DFT results

| Compound | Symmetry | Functional | Calculated energy gap for one spin direction [eV] |
|---|---|---|---|
| Li8InO6 | R-3 | DFT-HSE06 | 6.29 |
| Sr3SnRuO7 | I4mm | DFT-HSE06 | 1.46 |
| Na3Mn2CrTe6 | C2/m | DFT-HSE06 | 2.06 |
| Np2O2Cl4F | Cmmm | DFT-HSE06 | 3.98 |